Calculated properties

The Si–N complex (Si_Al–N_i) in w-AlN (charge 0, atom: Al with 5 N at 1.91 to 2.05 Å, 2.0 Å from the defect) was studied in DFT-r2SCAN, where its QTAIM atomic charge of Al in the ground state equals 2.42 e and its change in Al Bader charge relative to the perfect crystal equals 0.02 e. Within DFT-r2SCAN, substitutional Mo on the Al site in alpha-Al2O3 in R-3c (charge +3, atom: Al with 6 O at 1.79 to 2.10 Å, 2.8 Å from the defect) is found to have a QTAIM atomic charge of Al in the ground state of 2.50 e and a change in Al Bader charge relative to the perfect crystal of -0.01 e. Within r2SCAN on r2SCAN+rVV10 geometries, a surface Al atom (bonded to 8 Al, and to F of the adsorbate; 0.2 Å above the adsorbate-free surface's top heavy atom; one of 2 alike) beside the adsorbed product of the step MoF6 → MoF5* + F* on bare Al(111) (coverage 0.91 per nm²) (remark: the product may have lower forms) is found to have a Q_Bader of Al (ground state) of 0.70 e, a net Bader charge of the core-ionized aluminum atom, core-hole charge included of -0.62 e and a range of initial-state Al 2p3/2 core-level shifts among like atoms (max − min) of 0.19 eV. Within r2SCAN on r2SCAN+rVV10 geometries, a surface Al atom (bonded to 6 Ru and Al, and to O of the adsorbate; 0.1 Å above the adsorbate-free surface's top heavy atom; one of 2 alike) beside intact adsorbed Si(OEt)4 on bare RuAl(110) (coverage 1.00 per nm²) (remark: at best metastable, as a reacted form is lower) is found to have a Q_Bader of Al (ground state) of 1.99 e and a net Bader charge of the core-ionized aluminum atom, core-hole charge included of 0.78 e. Within r2SCAN on r2SCAN+rVV10 geometries, a surface Al atom (bonded to 6 Ni and 2 Al, and to Cl of the adsorbate; 0.2 Å above the adsorbate-free surface's top heavy atom; one of 4 alike) beside intact adsorbed WCl5 on pristine NiAl (110) facet (1.08 nm⁻² coverage) is found to have a Q_Bader of Al (ground state) of 1.77 e.